Computed values

Calculations on [Ga(C2H8N2)3]³⁺(aq) (octahedral, singlet, ligand bound by 6 amine N; ligand, in any protonation state: ethylenediamine) with ωB97M-V/SMD//B3LYP-D4 with no outer waters yield a Ga charge in Knizia's intrinsic atomic orbital scheme of 1.15 e, a mean intrinsic atomic orbital charge per ethylenediamine ligand of 0.62 e and an intrinsic atomic orbital (IAO) charge of the most positive hydrogen of 0.349 e.